First-principles data

Fe2CoAlC in P4/mmm, no. 123, P = 6 GPa by OFR2 → density of states within about 0.2 eV of the Fermi level 0.761 states/eV per atom, spin polarisation near the Fermi level -38.50 %, largest spin moment on one atom 0.974 μB
CaFeIrGe2 in F222, no. 22, I-4m2-ordered by EV93 → net moment 0.36 μB per atom
NdIrSb in I41md by HSE06 → density of states within about 0.2 eV of the Fermi level 0.236 states/eV per atom, spin polarisation near the Fermi level -0.59 %, largest spin moment on one atom 2.875 μB
VNiGe in Pnma by BEEF-vdW → computed band gap 0.00 eV
ordered Sn0.5Ge0.5Se2 in C2/m, no. 12 by revTPSS (remark: doubtful: it includes the strain energy of another functional's geometry) → energy of formation -0.28 eV per atom
VTe2 in P63mc, no. 186 by rSCAN → net moment 0.45 μB per atom
Hf5MnCo4 in P4/mmm, no. 123 by PET-OMat-S (machine-learned potential) → elastic constant C44 57.75 GPa, Poisson's ratio (Hill average) 0.308, longitudinal speed of sound in a polycrystal 4.320 km/s, transverse speed of sound in a polycrystal 2.274 km/s, elastic Debye temperature 302.3 K
C26H16Te2 in P21/c by r²SCAN+D3(BJ)+SOC (remark: doubtful: it includes the strain energy of another functional's geometry) → energy of formation 0.03 eV per atom